Calculated properties

β-silicon nitride(0001) (space group P6₃/m), 5.9 Å film
functional: r²SCAN+D3(BJ)
computed minimum direct energy gap: 2.692 eV
experimental value: bulk Si3N4 (γ, spinel, Fd-3m): band gap = 5.05 eV (direct)